According to r2SCAN, Ti<sub>3</sub>InN (space group No. 221) has a largest atomic moment of 0.38 μB, a magnetisation of 0.00 T, a size of the spin polarisation at Fermi level of 0.0 % and a lead of parallel spins over the best other order of -8 meV per magnetic atom.

At the r2SCAN level, SmPtSi (space group I41md) shows a density of 9.96 g/cm³, an energy above competing phases of -58 meV/atom and a states at Fermi level of 0.62 per eV per atom.

According to PBE, from the Fermi surface, Y<sub>3</sub>Al (space group No. 194) has a mean plasma frequency of 2.92 eV.

At the r2SCAN+rVV10 level, RbPbBr<sub>3</sub> (space group No. 63) shows a volume of 35 Å³ per atom.

According to r2SCAN with spin-orbit coupling, CsPbBr3 (space group Cmcm) has a spin splitting at the valence edge in r2SCAN of 0.000 meV, a Rashba coefficient of the valence edge in r2SCAN of 0.00 eV Å, a spin splitting at the conduction edge in r2SCAN of 0.000 meV, a Rashba coefficient of the conduction edge in r2SCAN of 0.00 eV Å and a valley splitting of the valence edge in r2SCAN of 0.000 meV.

According to r2SCAN, Tl<sub>3</sub>AlF<sub>6</sub> (space group No. 225) has an electronic permittivity of 3.10, a lowest optical vibration at Γ of -80 cm⁻¹ and a highest vibration at Γ, with the longitudinal shift of 625 cm⁻¹.

According to r2SCAN+rVV10, Tl2CdSnSe4 (space group I-42m) (remark: without LO-TO splitting) has a highest zone-center phonon frequency of 241 cm⁻¹.

At the r2SCAN level, SrZnIn<sub>3</sub> (space group No. 107) shows a volume of 26 Å³ per atom.

According to HSE06, Cs<sub>2</sub>KLuI<sub>6</sub> (space group No. 225) has a calculated band gap of 4.5 eV.

At the r2SCAN level, KZnP (space group P63/mmc) shows a highest zone-centre line's slope with pressure of 9.82 cm⁻¹ per GPa, a highest zone-centre line's Grüneisen parameter of 1.13, a highest Raman-active line's slope with pressure of 9.82 cm⁻¹ per GPa, a least Grüneisen parameter of a zone-centre line above 50 cm⁻¹ of 0.52, a bulk modulus under hydrostatic pressure of 37 GPa and a highest vibration at Γ, without the longitudinal shift of 323 cm⁻¹.

At the HSE06 level, alpha-LiGaO<sub>2</sub> shows a formation energy of -2.1 eV per atom.

At the r2SCAN+rVV10 level, trigonal K<sub>2</sub>GeF<sub>6</sub> shows a bulk modulus of 39 GPa.

According to r2SCAN, Hf2PbC (space group P63/mmc) has a density of 13.32 g/cm³, an energy above competing phases of -40 meV/atom, a cohesive energy of 6.51 eV/atom and a states at Fermi level of 0.36 per eV per atom.

According to r2SCAN, Cs<sub>2</sub>LiLuI<sub>6</sub> (space group No. 225) has a shear modulus of 8 GPa and a Young's modulus of 21 GPa.

At the r2SCAN level, CaNiH<sub>3</sub> (space group No. 221) shows a density of 3.95 g/cm³, an energy above competing phases of -24 meV/atom, a cohesive energy of 3.27 eV/atom and a states at Fermi level of 0.16 per eV per atom.

According to r2SCAN, LaAgCdP<sub>2</sub> (space group No. 156) has a net magnetic moment of 0.0 μB per atom.

According to r2SCAN, Sr<sub>2</sub>TaN<sub>3</sub> (space group No. 15) has an electronic permittivity by r2SCAN of 5.33.

At the PBE, from the Fermi surface level, La3Ga (space group P63/mmc) shows a mean plasma frequency of 3.42 eV.

According to r2SCAN, NaAgCdSe<sub>2</sub> (space group No. 156) has a formation energy of -0.7 eV per atom.

At the r2SCAN level, Rb2GeF6 (space group P-3m1) shows a density of 4.23 g/cm³, an energy above competing phases of -64 meV/atom and a cohesive energy of 4.19 eV/atom.

According to r2SCAN+rVV10, K<sub>4</sub>BeAs<sub>2</sub> (space group No. 166) has a density of 2.22 g/cm³, an energy above competing phases of -48 meV/atom and a cohesive energy of 2.51 eV/atom.

At the PBEsol, Reuss's bound at 300 K level, ScNi2Al (space group Fm-3m) shows a Reuss bulk modulus at 300 K by PBEsol of 138 GPa.

According to r2SCAN, Ba2YNbO6 (space group I4/m) has a density of 6.08 g/cm³, an energy above competing phases of -70 meV/atom and a cohesive energy of 6.55 eV/atom. Experimentally, Ba2YNbO6 (Fm-3m) has a density of 6.11 g/cm³.

At the DD-RSH-CAM with spin-orbit coupling level, K2PbO3 (space group Cmc21) shows a calculated band gap of 4.3 eV.